DFT results

compound & space group & system & functional & remark & result \\
\hline
YPaO4 & I41/amd & (110) surface, 3.8 Å thin film & r2SCAN meta-GGA & - & average nearest-neighbor distance ⟨d_NN⟩ 2.148 angstrom; geometric slab thickness excluding atomic radii 1.986 angstrom; smallest interatomic separation 2.142 angstrom \\
Ru & - & (0001)-cut slab, ca. 9 Å thick, outermost ruthenium exchanged for platinum & DFT (PBE) & - & average nearest-neighbor distance ⟨d_NN⟩ 2.633 angstrom; vertical distance between the top and bottom atoms 6.633 angstrom; nearest-neighbour separation between a substitutional atom and the host film 2.798 angstrom \\
InGa4Sb5 & R3m & (11-20) surface, 8.8 Å thin film & DFT (PBEsol) & - & average nearest-neighbor distance ⟨d_NN⟩ 2.659 angstrom; geometric slab thickness excluding atomic radii 7.738 angstrom; smallest interatomic separation 2.628 angstrom \\
BaCu & P63/mmc & (10-10) surface, 3.9 Å thin film & DFT (PBE) & - & average nearest-neighbor distance ⟨d_NN⟩ 2.739 angstrom; geometric slab thickness excluding atomic radii 2.527 angstrom; smallest interatomic separation 2.480 angstrom \\
tetragonal SrTiO3 & I4/mcm & (100) surface, 8.3 Å film & DFT (PBE) & - & average nearest-neighbor distance ⟨d_NN⟩ 2.011 angstrom; geometric slab thickness excluding atomic radii 7.605 angstrom; smallest interatomic separation 1.764 angstrom \\
CoNiSi4 & - & (100)-cut slab, slab thickness ca. 8 Å, Miller indices {110} in the underlying cubic lattice, Ru substitution at the outermost Co positions & DFT (PBEsol) & - & average nearest-neighbor distance ⟨d_NN⟩ 2.303 angstrom; vertical distance between the top and bottom atoms 6.020 angstrom; nearest-neighbour separation between a substitutional atom and the host film 2.357 angstrom \\
MnVBi2 & P-3m1 & (11-20) surface, 8.4 Å thin film & DFT (PBE) & - & average nearest-neighbor distance ⟨d_NN⟩ 2.781 angstrom; geometric slab thickness excluding atomic radii 6.753 angstrom; smallest interatomic separation 2.736 angstrom \\
MgCd2SeTe2 & P3m1 & (11-20) surface, 6.7 Å thin film & r2SCAN meta-GGA & - & average nearest-neighbor distance ⟨d_NN⟩ 2.673 angstrom; geometric slab thickness excluding atomic radii 5.083 angstrom; smallest interatomic separation 2.516 angstrom \\
fluorite-type CoSi2 & Fm-3m & (111) surface, 15.5 Å film & DFT (PBE) & - & average nearest-neighbor distance ⟨d_NN⟩ 2.314 angstrom; geometric slab thickness excluding atomic radii 13.75 angstrom; smallest interatomic separation 2.292 angstrom \\
Pt2Si3 & P63/mmc & (0001) surface, 6.0 Å thin film & DFT (PBEsol) & - & average nearest-neighbor distance ⟨d_NN⟩ 2.401 angstrom; geometric slab thickness excluding atomic radii 3.990 angstrom; smallest interatomic separation 2.344 angstrom \\
Cu2Sb & - & (001)-cut slab, ca. 12 Å thick, outermost antimony exchanged for germanium & DFT (PBE) & - & average nearest-neighbor distance ⟨d_NN⟩ 2.562 angstrom; vertical distance between the top and bottom atoms 9.483 angstrom; nearest-neighbour separation between a substitutional atom and the host film 2.603 angstrom \\
rock-salt SiC & Fm-3m & (001) surface, 16.2 Å thin film & DFT (PBE) & - & average nearest-neighbor distance ⟨d_NN⟩ 2.015 angstrom; geometric slab thickness excluding atomic radii 14.28 angstrom; smallest interatomic separation 2.003 angstrom \\
ZnI2O6 & P3 & 2D sheet, 1-layer slab & PBE+D3(BJ) & doubtful & average nearest-neighbor distance ⟨d_NN⟩ 1.845 angstrom \\
MoSeTe & P63mc & 2D sheet, 1-layer slab & rev-vdW-DF2 & - & average nearest-neighbor distance ⟨d_NN⟩ 2.608 angstrom; vertical distance between the top and bottom atoms 3.493 angstrom; unit-cell parameter a 3.415 angstrom \\
TiSi3C4 & P3m1 & (11-20) surface, 6.3 Å thin film & DFT (PBEsol) & - & average nearest-neighbor distance ⟨d_NN⟩ 1.835 angstrom; geometric slab thickness excluding atomic radii 5.059 angstrom; smallest interatomic separation 1.780 angstrom \\
fcc Yb & - & (001) surface, 21.5 Å thin film & r2SCAN meta-GGA & - & average nearest-neighbor distance ⟨d_NN⟩ 3.798 angstrom; geometric slab thickness excluding atomic radii 18.91 angstrom; smallest interatomic separation 3.797 angstrom \\
MgZn3O4 & Amm2 & (010) surface, 11.7 Å thin film & DFT (PBEsol) & doubtful: the cell's symmetry or starting geometry may have kept it from a lower structure & average nearest-neighbor distance ⟨d_NN⟩ 1.906 angstrom; geometric slab thickness excluding atomic radii 10.76 angstrom; smallest interatomic separation 1.846 angstrom \\
C & R-3m & 2D sheet, N = 2 layers & rev-vdW-DF2 & - & average nearest-neighbor distance ⟨d_NN⟩ 1.423 angstrom; vertical distance between the top and bottom atoms 3.566 angstrom; mean layer spacing 3.566 angstrom \\
Zr2CN & P-3m1 & (10-10) surface, 8.4 Å thin film & DFT (PBE) & - & average nearest-neighbor distance ⟨d_NN⟩ 2.257 angstrom; geometric slab thickness excluding atomic radii 7.014 angstrom; smallest interatomic separation 2.205 angstrom \\
3R-WS2 & R3m & 2D sheet, N = 3 layers & rev-vdW-DF2 & - & average nearest-neighbor distance ⟨d_NN⟩ 2.417 angstrom; vertical distance between the top and bottom atoms 15.58 angstrom; mean layer spacing 6.211 angstrom \\
Ca2PdCd & Amm2 & (010) surface, 4.2 Å thin film & DFT (PBE) & - & average nearest-neighbor distance ⟨d_NN⟩ 2.844 angstrom; geometric slab thickness excluding atomic radii 2.973 angstrom; smallest interatomic separation 2.776 angstrom \\
PtNi5 & Cmmm & (100) surface, 5.4 Å film & DFT (PBE) & - & average nearest-neighbor distance ⟨d_NN⟩ 2.467 angstrom; geometric slab thickness excluding atomic radii 3.679 angstrom; smallest interatomic separation 2.428 angstrom \\
Sn4S5Te2Se & - & 2D sheet & DFT (PBE) & - & average nearest-neighbor distance ⟨d_NN⟩ 2.668 angstrom; vertical distance between the top and bottom atoms 3.575 angstrom; unit-cell parameter a 3.810 angstrom; unit-cell parameter b 13.23 angstrom; average distance between Se and its 3 nearest neighbours 2.735 angstrom; average distance between Te and its 3 nearest neighbours 2.918 angstrom \\
BeCo2Si & Fm-3m & (110) surface, 5.6 Å thin film & DFT (PBEsol) & - & average nearest-neighbor distance ⟨d_NN⟩ 2.271 angstrom; geometric slab thickness excluding atomic radii 3.892 angstrom; smallest interatomic separation 2.245 angstrom \\
PdAu3 & - & (111)-cut slab, ca. 9 Å thick, outermost gold exchanged for iron & DFT (PBEsol) & - & average nearest-neighbor distance ⟨d_NN⟩ 2.561 angstrom; vertical distance between the top and bottom atoms 6.857 angstrom; nearest-neighbour separation between a substitutional atom and the host film 2.605 angstrom \\
PtNiSi & F-43m & (110) surface, 5.9 Å film & DFT (PBE) & - & average nearest-neighbor distance ⟨d_NN⟩ 2.361 angstrom; geometric slab thickness excluding atomic radii 3.934 angstrom; smallest interatomic separation 2.339 angstrom \\
hcp Cd & - & (0001) surface, 10.6 Å thin film & DFT (PBEsol) & - & average nearest-neighbor distance ⟨d_NN⟩ 2.992 angstrom; geometric slab thickness excluding atomic radii 7.934 angstrom; smallest interatomic separation 2.992 angstrom \\
SbBN2 & R3m & (11-20) surface, 7.2 Å thin film & DFT (PBEsol) & doubtful: the cells may differ in a second way, such as a distortion that only some of them made, so their differences needn't come from the stated change & average nearest-neighbor distance ⟨d_NN⟩ 1.680 angstrom; geometric slab thickness excluding atomic radii 7.412 angstrom; smallest interatomic separation 1.456 angstrom \\
scheelite-type CaZnF4 & - & (001) surface, 11.0 Å thin film & r2SCAN meta-GGA & - & average nearest-neighbor distance ⟨d_NN⟩ 1.982 angstrom; geometric slab thickness excluding atomic radii 10.14 angstrom; smallest interatomic separation 1.898 angstrom \\
PdTa2S3Se3 & Cm & sheet, 1 layer & PBE+D3(BJ) & - & average nearest-neighbor distance ⟨d_NN⟩ 2.456 angstrom; vertical distance between the top and bottom atoms 3.863 angstrom; unit-cell parameter a 3.294 angstrom; unit-cell parameter b 18.54 angstrom \\
Ga2PSb & Pmn21 & (100) surface, 4.1 Å thin film & DFT (PBE) & - & average nearest-neighbor distance ⟨d_NN⟩ 2.399 angstrom; geometric slab thickness excluding atomic radii 2.962 angstrom; smallest interatomic separation 2.314 angstrom \\
SrCu2O3 & Cmmm & (100) surface, 7.8 Å thin film & DFT (PBEsol) & - & average nearest-neighbor distance ⟨d_NN⟩ 1.975 angstrom; geometric slab thickness excluding atomic radii 6.009 angstrom; smallest interatomic separation 1.856 angstrom \\